Simulation summary

[r²SCAN+rVV10 on r²SCAN geometries] aluminum nitride (AlN) in P6_3mc, cleavage along a (10-10) plane doped with Sc at Al sites, hexagonal wurtzite, scandium sheet concentration 1.62 atoms per nm² or 1 for every 4 primitive 2D cells, uncharged cell, split between atomic planes spaced 1.79 Å, each surface exposing both Al and N (remark: not checked against measurements): change in the rigid work of separation per Sc atom (from the pure crystal's) = -0.91 eV, peak traction (in rigid separation, estimated at r2SCAN's peak opening) = 43.3 GPa, relative change in the peak traction (from the pure crystal's, estimated at r2SCAN's peak opening) = -4.5 %
[RPBE on rescaled r²SCAN geometries] aluminum (Al) in Fm-3m, cleavage along a (111) plane doped with Sc at Al sites, Γ_Sc = 3.63 nm⁻² (1 per 4 primitive 2D cells), cell charge q = 0, cleaved between atomic planes spaced by 2.30 Å (remark: not checked against measurements): change in the rigid work of separation per Sc atom (from the pure crystal's) = 0.11 eV, peak traction (in rigid separation, estimated at r2SCAN's peak opening) = 11.2 GPa, relative change in the peak traction (from the pure crystal's, estimated at r2SCAN's peak opening) = 4.1 %